{"compound": "interstitial H in a stack of monoclinic HfO2(001) sandwiched between TiN(111) electrodes", "system": "interface 1, 2.8 Å on the electrode side, density per area 6.3×10¹³ cm⁻²", "method": "LAK", "remark": "one site in one model", "Bader charge on H [e]": -0.44}
{"compound": "the reactant complex of the gas-phase silylation MoH2Cp2 + Si2Cl6 → MoH(SiCl3)Cp2 + SiHCl3", "system": "singlet", "method": "PW6B95-D3(BJ)//ωB97X-D3(BJ)", "remark": "not checked against measurements", "H − H(separated reactants) at 298 K [kJ/mol]": -26.5}
{"compound": "ordered Hf0.5Zr0.5O2", "space_group": "#7", "system": "Si–Mg complex (Si_{Hf}–Mg_{Hf}), chemically ordered alloy, most stable configuration at every charge state", "method": "DD-r2SCAN", "remark": "not checked against measurements", "min eig(P_ij), elastic dipole tensor, q = -2, E_F − E_VBM = 0 (positive for expansion) [eV]": 5.0, "intermediate principal value of the force dipole tensor (elastic dipole, positive for dilation of the crystal) in the -2 charge state, E_F at the valence band top [eV]": 8.4, "maximum eigenvalue of the elastic dipole tensor P_ij for q = -2 and E_F = E_VBM (positive = expansive) [eV]": 17.6}
{"compound": "wurtzite AlN", "space_group": "P63mc", "system": "Li on Al's site next to Sc on Al's site, charge +1, spin 3/2, about Cs symmetry, nucleus: Al with 4 N at 1.87 to 1.89 Å, 3.81 Å from the atom with the most spin, mean of 2 alike", "method": "PBEsol on HSE06 geometries", "e²qQ/h of ²⁷Al [MHz]": 2.86, "net spin within the atom's Voronoi cell [electrons]": 0.001}
{"compound": "zinc-blende cadmium telluride", "space_group": "#216", "system": "vacancy–F complex (V_{Cd}–F_{Te}), ground-state structure at each charge state q", "method": "DD-r2SCAN", "remark": "not checked against measurements", "min eig(P_ij), elastic dipole tensor, q = -1, E_F − E_VBM = 0 (positive for expansion) [eV]": -10.4, "intermediate principal value of the force dipole tensor (elastic dipole, positive for dilation of the crystal) in the -1 charge state, E_F at the valence band top [eV]": -6.4, "maximum eigenvalue of the elastic dipole tensor P_ij for q = -1 and E_F = E_VBM (positive = expansive) [eV]": -5.9}
{"compound": "free-standing monolayer h-BN with a 16-atom hole (four rings, fused as in pyrene) whose 10 rim atoms each carry one H", "system": "repeating cell of 122 sheet atoms", "method": "HSE06-D3(BJ) on r2SCAN+rVV10 geometries", "theoretical gap between the filled and empty levels at Γ [eV]": 5.79}
{"compound": "SiF3N(CH3)2(ads) → SiF2N(CH3)2(ads) + F(ads) on clean Si-terminated ZrSi2(021), axes c < a < b", "method": "optB88-vdW//rev-vdW-DF2", "remark": "not checked against measurements", "reaction energy for separately adsorbed reactants and products [eV]": -0.65}
{"compound": "first transition state in the aqueous oxidation of the Si-Ge bond of Si(OH)3-GeH3 (a cluster model of SiGe) by H2O2 with HF", "system": "3 further explicit waters, etchant at 1 mol/L, its parts already together, multistep oxidation; at this point: Si-O forms and H transfer", "method": "ωB97M-V/SMD//B3LYP-D4", "Si(central)–Ge(leaving) Wiberg index": 0.86, "IAO net charge q(Si) of the central atom [e]": 1.54, "q_IAO(leaving Ge) [e]": 0.13, "bond order (Wiberg) of the nascent Si–O bond": 0.31}
{"compound": "diffusion of the interstitial O along the (103)[010] symmetric tilt grain boundary in C11b MoSi2", "method": "RPBE", "remark": "not checked against measurements", "defect formation energy at the boundary minus that of the same defect in bulk MoSi2 [eV]": -1.09}
{"compound": "tetragonal perovskite BTO", "system": "Ce replacing Ba", "method": "DD-RSH-CAM", "remark": "the perfect host is probably unstable at 0 K", "shortest Ce–O separation, defect charge +2 [Å]": 2.18, "off-centre displacement of the Ce atom at charge +2 [Å]": 0.60, "shortest Ce–O separation, defect charge +1 [Å]": 2.46, "off-centre displacement of the Ce atom at charge +1 [Å]": 0.27, "shortest Ce–O separation, defect charge 0 [Å]": 2.45, "off-centre displacement of the Ce atom at charge 0 [Å]": 0.28}
{"compound": "InAl3As4", "space_group": "P-43m", "system": "F on As's site, an ordered alloy", "method": "r2SCAN with HSE06 band edges", "ZPL position for electron capture by a center of charge +2 [eV]": 1.36, "Franck-Condon shift d_FC for capture of an electron by a center of charge +2 [eV]": 0.52, "mean phonon energy of the q → q − 1 electron-capture transition with q = +2 [meV]": 16, "Huang–Rhys factor S (lower bound, electron capture, q = +2)": 33.1, "classical NMP barrier (e⁻ capture, initial charge state +2) [eV]": 0.35, "PL FWHM (300 K, electron capture, initial charge +2) [eV]": 0.39}
{"compound": "tetragonal rutile tin dioxide", "system": "N–In complex (N_{O}–In_{Sn}), charge +3, spin 1/2, about C1 symmetry, nucleus: In with 4 O at 1.97 to 2.23 Å and 1 N at 2.29 Å, part of the defect, 2.29 Å from the atom with the most spin", "method": "r2SCAN on HSE06 geometries", "remark": "the isotropic part lacks core polarization", "isotropic part of the ¹¹⁵In hyperfine interaction [MHz]": 59.4, "¹¹⁵In dipolar hyperfine coupling T (A∥ = A_iso + 2T) [MHz]": 18.6}
{"compound": "P2O5-SiO2 glass with an atomic ratio Si:P of 8:1 (model composition Si32P4O74)", "system": "reaction P-O + CH3OH → P-OCH3 + H-O of one molecule with one P-O bond, one typical site, d(P–O) = 1.56 Å, ∠P–O–Si = 124°, attacked P coordination 4 O, leaving O coordination 1 P + 1 Si", "method": "PBE0-D3(BJ) on r2SCAN+rVV10 geometries", "remark": "the glass is a bond-switching model; the highest of 2 saddles; the H passes by way of another atom; a higher saddle may lie on the way", "theoretical HOMO–LUMO gap of the transition-state cell at Γ [eV]": 7.28}
{"compound": "heterobilayer of ZrSSe over GaSe, AbbA BcA stacked, with the ZrSSe layer's S, Zr and Se planes in that order going up", "system": "stacking notation starts at the bottom, capitals mark anions, common in-plane lattice imposed on the layers", "method": "optB86b-vdW", "remark": "not checked against measurements; sensitive to the choice of valence shells", "van der Waals gap (distance between facing atomic planes) [Å]": 3.080}
{"compound": "monoclinic hafnia", "system": "W at an interstitial site", "method": "DD-RSH-CAM", "remark": "a lower state may be missing; spin-orbit coupling matters here, and is left out; less sure for a partly filled d or f shell; a charge may not be stable; this method missed its lab check", "transition level ε(−/2−) measured from the VBM [eV]": 5.93, "transition level ε(−/2−) measured down from the CBM [eV]": 0.92}
{"compound": "magnesium oxide", "space_group": "#225", "system": "vacancy–Ca complex (V_{Mg}–Ca_{Mg}), most stable configuration on the diffusion path", "method": "HSE06", "remark": "not checked against measurements", "ΔV_rel (q = -2, E_F = E_V) [Å³]": 14.2, "ΔV_rel (q = -2, E_F = E_C) [Å³]": -6.5}